When rhombohedral Mg3ZnO4 in R-3m is calculated with DFT-PBEsol, the atomic volume is 10 A^3/atom.
When a sheet of GeBrI (+1.5% biaxial strain in its plane) is calculated with DFT-r2SCAN (remark: doubtful), the ionisation energy is 6.8 eV.
When a sheet of ZrSSe is calculated with DFT (LDA), the theoretical bandgap is 0.7 eV.
We ran DFT-PBE on tetragonal SrPbTi2O6 in I4mm (-2.25% uniaxial strain along [001]) and found that its theoretical direct gap Eg,dir is 1.995 eV.
When a sheet of MoSTe is calculated with DFT (LDA), the theoretical bandgap is 0.4 eV.
We ran GFN1-xTB (tight binding) on trigonal GaAlAs2 in P3m1 (-2% biaxial strain in the (0001) plane) and found that its ΔE vs. the undeformed cell is 8.056 meV atom⁻¹ and its mean biaxial stress (tension positive) is -2.934 GPa.
When cubic Hf3ZrN4 in Pm-3m is calculated with DFT-PBE, the atomic volume is 12 A^3/atom.
When tetragonal Cs3Tl2Cl5 in P4/mmm is calculated with DFT-PBE, the theoretical bandgap is 3.6 eV.
We ran DFT-PBEsol on orthorhombic TeSe3 in Fmmm (remark: doubtful: it relaxed to a cell whose proportions differ from the given one's by over 8%) and found that its atomic volume is 24 A^3/atom.
When tetragonal SnP is calculated with r2SCAN+D3(BJ), the density of states within about 0.2 eV of the Fermi energy is 0.233 states/eV per atom and the average electron speed at the Fermi level is 14.32 10⁵ m/s.
When a sheet of MoSe2 (+2% uniaxial strain in its plane, at right angles to a shortest lattice vector, other dimensions held) is calculated with DFT-PBEsol, the ionisation energy is 5.4 eV.
We ran DFT-PBEsol on orthorhombic Cs2Pb2Cl3IBr2 in Pmm2 and found that its longest Pb bond length in the first coordination shell is 3.079 Å.
We ran optB88-vdW on monoclinic Sc2CoMoO6 in C2/m (remark: doubtful: it includes the strain energy of another functional's geometry) and found that its heat of formation is -2.6 eV atom⁻¹.
When tetragonal GeSc2Te4 in I-4m2 is calculated with B3LYP, the theoretical bandgap is 1.4 eV.
We ran DFT-r2SCAN on monoclinic PtSTe in Cm and found that its theoretical bandgap is 0.0 eV.
When trigonal Au3Cu3Sn5Bi in P3m1 is calculated with PET-OMAD-S (machine-learned potential), the heat of formation is -0.1 eV atom⁻¹.